Simulation summary

Q: What does r²SCAN give for Sb substituting for Cu at the Σ5 (310)[001] symmetric tilt grain boundary in fcc Cu (one Sb atom per 0.20 nm² of boundary, pulled along its normal at 0 K with the lateral lattice held, 40-site bicrystal 3.6 Å across at its narrowest with boundaries 12 Å apart, strain counted from the clean bicrystal's length)?
A: The distance between the Cu-Cu neighbours that the load stretches most (at 0% strain) is 2.54 Å and the maximum void radius (center to nearest nucleus) at 0% strain is 2.0 Å.